Simulation summary

- tetragonal Cu2CrS4 [P-42m], (001) in-plane biaxial strain of -1%: r2SCAN+rVV10 energy relative to the unstrained structure 1.680 meV/atom, mean biaxial stress (tension positive) -1.375 GPa
- monoclinic niobium diphosphide [C2/m], (001) in-plane biaxial strain of +0.5%: PBEsol energy relative to the unstrained structure 0.775 meV/atom, mean biaxial stress (tension positive) 1.585 GPa